Calculated properties

According to scalar-relativistic CCSD(T), the arsenic–rubidium neutral-atom pair in isolation (lowest state found, referenced to the free atoms) (remark: not checked against measurements) has an interaction energy (1.5 Å apart) of 22.16 eV, an interaction energy (1.6 Å apart) of 15.17 eV, an interaction energy (1.8 Å apart) of 7.255 eV, an interaction energy (2 Å apart) of 3.553 eV, an interaction energy (2.2 Å apart) of 1.766 eV and an interaction energy (2.4 Å apart) of 0.601 eV. According to scalar-relativistic MP2, the strontium–rhodium neutral-atom pair in isolation (lowest state found, referenced to the free atoms) (remark: not checked against measurements; less sure, as one determinant describes the pair poorly) has an interaction energy (1.8 Å apart) of -0.355 eV, an interaction energy (2 Å apart) of -2.318 eV and an interaction energy (2.2 Å apart) of -2.744 eV.